formula, space group, case, theory, remark, result
spinel CdRh2O4, -, "neutral Rh vacancy, 28-atom simulation cell", PBEsol+SOC, "doubtful: the moment doesn't fit the electron count, so bands are partly filled on this k-mesh", total spin moment m_s of the cell 0.834 μ_B; highest spin moment of any atom 0.147 μ_B; highest atom-resolved orbital moment m_L in absolute value 0.021 μ_B
La2Pt4CuSi3, C222, "neutral La vacancy, 40-atom cell", N12-SX, -, density of states within about 0.4 eV of the Fermi energy 0.406 states/eV per atom
La2Ir3PdAl4, P-4m2, "neutral Pd-on-La antisite, 40-atom cell", rev-vdW-DF2, -, density of states within about 0.4 eV of the Fermi energy 0.555 states/eV per atom
hafnon (HfSiO4), -, "Na incorporated on the Hf sublattice, 1-in-6 replacement", DFT-PBEsol, "doubtful: the moment doesn't fit the electron count, so bands are partly filled on this k-mesh", total spin moment m_s of the cell 2.778 μ_B; highest spin moment of any atom 0.401 μ_B